Q: What does HISS+SOC give for the (010) surface of LiSbS (P21/m) (19.6 Å film)?
A: The computed band gap is 0.00 eV.

Q: What does HSEsol+SOC give for a SrBa₂S₃(010) slab (Immm) (9.3 Å film)?
A: The computed band gap is 3.06 eV.